First-principles data

Mn5Al2 (R-3m) by r²SCAN (remark: doubtful) → lowest ω_opt(Γ) (< 0 if imaginary) 143.8 cm-1
cubic YCuPdIn (#216) by r²SCAN → lowest ω_opt(Γ) (< 0 if imaginary) 75.53 cm-1
Ni8SnGe (C2/m) by MACE-MPA-0 (machine-learned potential) → lowest ω_opt(Γ) (< 0 if imaginary) 77.15 cm-1
trigonal HfPdTe4 (#164) by PET-OMat-S (machine-learned potential) → lowest ω_opt(Γ) (< 0 if imaginary) 16.76 cm-1
tetragonal CdSc2InN (#123) by GGA-PBEsol → lowest ω_opt(Γ) (< 0 if imaginary) 76.09 cm-1, phonon-limited basal-plane resistivity at room temperature 24.15 micro-ohm cm, phonon-limited resistivity along the c axis at room temperature 29.16 micro-ohm cm, λ 0.334, electron mean free path (EMFP) at room temperature 6.859 nm
tetragonal MgScSi2 (#123) by r²SCAN → lowest ω_opt(Γ) (< 0 if imaginary) 132.0 cm-1
KAl2NbO6 (R3) by MACE-MPA-0 (machine-learned potential) → lowest ω_opt(Γ) (< 0 if imaginary) 166.7 cm-1
cubic Cu3BiSe4 (#215) by GGA-PBEsol → lowest ω_opt(Γ) (< 0 if imaginary) 40.81 cm-1
rhombohedral VO (vanadium(II) oxide) (#166) by r²SCAN → lowest ω_opt(Γ) (< 0 if imaginary) 310.4 cm-1
orthorhombic WRu (#51) by HSE → lowest ω_opt(Γ) (< 0 if imaginary) -59.63 cm-1
rhombohedral Ti2CoAl3 (#166), at a pressure of 4 GPa by EAM (force field) (remark: doubtful: it relaxed to a cell whose proportions differ from the given one's by over 8%) → lowest ω_opt(Γ) (< 0 if imaginary) -33.64 cm-1
defect zinc-blende Si3P4 by GGA-PBEsol → lowest ω_opt(Γ) (< 0 if imaginary) 142.5 cm-1